DFT results

Within HSEsol, Sb substituting for Te (site 1 of 4) in Zr2TaNbTe8 (P-3m1) (1 in 24) is found to have a mean density of states in a window of roughly ±0.4 eV centred on E_F of 0.395 states/eV per atom.
Within PBEsol, a neutral Ni-on-Mg antisite in MgHfNi₄ (F4̄3m) (24-atom cell) is found to have a mean density of states in a window of roughly ±0.4 eV centred on E_F of 0.782 states/eV per atom.
W substituting for Pu in PuCoAl (P-62m) (1 in 9) was studied in r²SCAN (remark: doubtful), where its mean density of states in a window of roughly ±0.4 eV centred on E_F equals 1.130 states/eV per atom, its DOS spin polarization near E_F equals 47.09 %, its total spin magnetic moment of the cell equals 33.98 μ_B and its largest atomic spin magnetic moment equals 4.934 μ_B.
A neutral Ag-site vacancy in Ag₂Cu₇ (P3̄1m) (27-atom cell) was studied in HSE12s, where its mean density of states in a window of roughly ±0.4 eV centred on E_F equals 0.240 states/eV per atom.
Hf₄N₅ (I4/m) was studied in r²SCAN, where its mean density of states in a window of roughly ±0.4 eV centred on E_F equals 0.176 states/eV per atom.
PbAlO₃ (Pm3̄m) was studied in r²SCAN, where its mean density of states in a window of roughly ±0.4 eV centred on E_F equals 0.546 states/eV per atom, its isotropic shear modulus μ (Hill approximation) equals 66.19 GPa, its VRH Young's modulus equals 174.4 GPa, its elastic constant C11 equals 210.1 GPa, its elastic constant C12 equals 134.2 GPa and its elastic constant C44 equals 96.12 GPa.
Within r²SCAN+D3(BJ)+SOC, the neutral In self-interstitial in Sc₃Ru₂In₃ (P31m) (24-atom cell) is found to have a mean density of states in a window of roughly ±0.4 eV centred on E_F of 0.648 states/eV per atom.
Within optB88-vdW, the neutral B interstitial in CaFe₄Al₈ (C2/m) (26-atom cell) is found to have a mean density of states in a window of roughly ±0.4 eV centred on E_F of 0.560 states/eV per atom, a DOS spin polarization near E_F of -23.50 %, a total spin magnetic moment of the cell of 9.65 μ_B and a largest atomic spin magnetic moment of 1.337 μ_B.
Within BLYP, Ag substituting for Rh (site 4 of 5) in Rh5Co7 (P3m1) (6.67% Ag) is found to have a mean density of states in a window of roughly ±0.4 eV centred on E_F of 1.242 states/eV per atom, a DOS spin polarization near E_F of -15.64 %, a total spin magnetic moment of the cell of 41.48 μ_B and a largest atomic spin magnetic moment of 1.823 μ_B.
A Ge-for-Si substitution (next to 2 Ag and 1 Si) in Y₃Ag₂Si₄ (C2/m) (1 in 12) was studied in PBEsol, where its mean density of states in a window of roughly ±0.4 eV centred on E_F equals 0.374 states/eV per atom.
Within HSE06, an Au-for-Pd substitution in SrCa₂Pd₂ (P4/mbm) (1 in 12) is found to have a mean density of states in a window of roughly ±0.4 eV centred on E_F of 0.374 states/eV per atom.
Within PBEsol, a neutral Rh vacancy (4-fold site) in ScRh6As4 (P-6m2) (33-atom cell) is found to have a mean density of states in a window of roughly ±0.4 eV centred on E_F of 0.515 states/eV per atom.
A Ti-for-Cr substitution (site 2 of 2) in Cu₂Cr₃TaS₈ (P2/m) (1 in 6) was studied in PBEsol (remark: not the ground state), where its mean density of states in a window of roughly ±0.4 eV centred on E_F equals 0.322 states/eV per atom, its DOS spin polarization near E_F equals -11.64 %, its total spin magnetic moment of the cell equals 13.94 μ_B and its largest atomic spin magnetic moment equals 2.534 μ_B.
Within AM05, SrAuAg (Pnma) is found to have a mean density of states in a window of roughly ±0.4 eV centred on E_F of 0.347 states/eV per atom.
Within HSE06, a neutral In-on-Al antisite in InAlPSb (P21/m) (32-atom cell) is found to have a mean density of states in a window of roughly ±0.4 eV centred on E_F of 0.227 states/eV per atom.
Within vdW-DF3-opt2, a sheet of Nb₂WS₄Se₂ is found to have a mean density of states in a window of roughly ±0.4 eV centred on E_F of 0.631 states/eV per atom.
Au substituting for Pt in L12 PtNi3 (Pm-3m) (1 in 8) was studied in r²SCAN (remark: doubtful: the cells may be in different spin or electronic states, so their differences needn't come from the stated change), where its mean density of states in a window of roughly ±0.4 eV centred on E_F equals 1.065 states/eV per atom, its DOS spin polarization near E_F equals -70.54 %, its total spin magnetic moment of the cell equals 22.38 μ_B and its largest atomic spin magnetic moment equals 0.885 μ_B.
An As-for-Ga substitution in Ti₂GaC MAX phase (1 in 8) was studied in HISS, where its mean density of states in a window of roughly ±0.4 eV centred on E_F equals 0.238 states/eV per atom.
Ti₄AuSbN₂ (P6̄m2) was studied in vdW-DF2, where its mean density of states in a window of roughly ±0.4 eV centred on E_F equals 0.758 states/eV per atom.
A Cr-for-Ti substitution in ZrTiMoCu (F4̄3m) (1 in 8) was studied in r²SCAN+rVV10, where its mean density of states in a window of roughly ±0.4 eV centred on E_F equals 0.734 states/eV per atom, its DOS spin polarization near E_F equals 7.72 % and its largest atomic spin magnetic moment equals 3.006 μ_B.
A Bi-for-Sn substitution (next to 1 Ge and 3 Sn) in Sn₂GeSi (P6₃mc) (1 in 16) was studied in PBEsol, where its mean density of states in a window of roughly ±0.4 eV centred on E_F equals 0.299 states/eV per atom.
Within PBEsol, a neutral Pt-site vacancy (next to 10 Ag and 2 Pt) in Pt₂Ag₃ (P2/m) (40-atom cell) is found to have a mean density of states in a window of roughly ±0.4 eV centred on E_F of 0.487 states/eV per atom.
A Cu-for-Ni substitution (11-fold site) in CaNi₆As₄ (P6̄m2) (1 in 18) was studied in PBEsol, where its mean density of states in a window of roughly ±0.4 eV centred on E_F equals 0.577 states/eV per atom.
Within HSE06, ScCu2Ga3 (P6/mmm) is found to have a mean density of states in a window of roughly ±0.4 eV centred on E_F of 0.248 states/eV per atom.
A neutral Ir vacancy (13-fold site) in Ti2Ir6B (P4/mmm) (36-atom cell) was studied in GAM, where its mean density of states in a window of roughly ±0.4 eV centred on E_F equals 0.437 states/eV per atom.
A Zr-for-Sc substitution (next to 10 In and 2 Sc) in Sc₃In₇ (P1̄) (1 in 9) was studied in WC, where its mean density of states in a window of roughly ±0.4 eV centred on E_F equals 0.519 states/eV per atom.
A neutral Pt-site vacancy (next to 6 Pt, 1 Sc and 7 Y) in Y₅ScPt₆ (C2/m) (24-atom cell) was studied in OFR2, where its mean density of states in a window of roughly ±0.4 eV centred on E_F equals 0.586 states/eV per atom.
The neutral H interstitial in Hf₂Ir₅Pt (Pbam) (32-atom cell) was studied in HSE06, where its mean density of states in a window of roughly ±0.4 eV centred on E_F equals 0.312 states/eV per atom.
Ba₂SnBiO₆ (Fm3̄m) was studied in HSE06, where its mean density of states in a window of roughly ±0.4 eV centred on E_F equals 0.096 states/eV per atom.
Within BEEF-vdW, Mg₂Ni₃P (P6₃/mmc) is found to have a mean density of states in a window of roughly ±0.4 eV centred on E_F of 0.507 states/eV per atom.
Within optB88-vdW, a W-for-Ta substitution (site 2 of 2) in TaSi₂C₃ (Cm) (1 in 6) is found to have a mean density of states in a window of roughly ±0.4 eV centred on E_F of 0.256 states/eV per atom.
Within rSCAN, Co5Ni (Pm) is found to have a mean density of states in a window of roughly ±0.4 eV centred on E_F of 0.793 states/eV per atom, a DOS spin polarization near E_F of -68.04 % and a largest atomic spin magnetic moment of 1.940 μ_B.